| compound | space group | functional | E_f [eV/atom] | experiment |
|---|---|---|---|---|
| Na3LuF6 | R3, #146 | r2SCAN+rVV10 | -3.54 | - |
| Tl2Ni3S4 | Fmmm, #69 | r2SCAN | -0.48 | - |
| InSe | P3m1, #156 | r2SCAN+rVV10 | -0.51 | InSe (phase not stated): formation enthalpy -28.2 kcal/mol (298 K, combustion calorimetry) |
| CsRhS2 | R-3m, #166 | r2SCAN | -0.87 | - |
| LiAlBr4 | P21/m, #11 | PBEsol | -1.26 | - |
| ZrTe3 | P21/m, #11 | r2SCAN+rVV10 | -0.83 | - |
| Cs2KZnH5 | I4/mcm, #140 | r2SCAN+rVV10 | -0.31 | - |
| NaLi(NO3)2 | R-3, #148 | r2SCAN | -1.01 | - |
| CoGe2 | Cmce, #64 | r2SCAN | -0.01 | - |
| AuCrSeS | R3m, #160 | r2SCAN+rVV10 | -0.63 | - |
| RbPbBO3 | P3 | r2SCAN | -1.94 | - |
| CsBiMgSe3 | Cmcm, #63 | r2SCAN+rVV10 | -1.09 | - |
| LiSrAuSnP | P3m1, #156 | r2SCAN | -0.57 | - |
| KHTe | Amm2, #38 | r2SCAN+rVV10 | -0.59 | - |
| KReP2 | P63/mmc, #194 | r2SCAN+rVV10 | -0.41 | - |
| ClO3F | R3m, #160 | r2SCAN+rVV10 | -0.19 | - |